DFT results

[r2SCAN] Fe5CoNi4, (110)-oriented film, approximately 8 Å in thickness, {310}-oriented in the parent tetragonal frame, manganese in place of the outermost iron: net magnetic moment μ = 2.09 Bohr magnetons per atom
[r²SCAN+rVV10] FePd3Cu in Cmcm: net magnetic moment μ = 0.83 Bohr magnetons per atom